Simulation summary

Formula	Case	Functional	Remark	Initial-state O 1s core-level binding energy shift relative to the O average in the defect-free film [eV]	O 1s BE shift (initial state only, same atom, defective minus pristine) [eV]
amorphous In-Ga oxide (In:Ga = 1:2)	O atom (bonded to 3 Ga; 2.40 Å from the defect) at an O vacancy holding two H (charge +2; as one H on metal and a hydroxyl; the missing O was bonded to 4 Ga; nearest metals Ga at 1.8 Å, Ga at 2.0 Å, Ga at 2.2 Å, Ga at 2.2 Å and Ga at 3.3 Å)	r²SCAN	not checked against measurements; a learned potential made the glass; without the cell's charged background, about 0.2 eV higher per unit of positive charge; with the core hole its sign may differ	0.22	0.14
reduced-density amorphous InGaZnO4 (ρ = 5.53 g cm⁻³)	O atom (bonded to 2 Ga and 1 Zn; 2.77 Å from the defect) at interstitial H (charge -1; as a hydroxyl; nearest metals Zn at 2.5 Å, Ga at 2.6 Å, In at 2.7 Å, Zn at 2.8 Å and Ga at 3.0 Å)	r²SCAN	not checked against measurements; a learned potential made the glass; the structure isn't a minimum in HSE06; metals trap two of the electrons, and in HSE06 such forms are almost never as stable as charge +1; includes a lasting rearrangement of the glass; without the cell's charged background, about 0.2 eV higher per unit of positive charge; with the core hole its sign may differ	0.39	0.23